GeNb2GaSb2 (space group P-4m2, no. 115)
functional: DFT (PBEsol)
stiffness matrix element C33: 268.2 GPa
stiffness matrix element C44: 108.2 GPa
Poisson's ratio (Hill): 0.208
polycrystalline longitudinal elastic wave velocity vl: 5.631 km/s
vt (polycrystal): 3.419 km/s
Debye temperature derived from elastic moduli: 423.9 K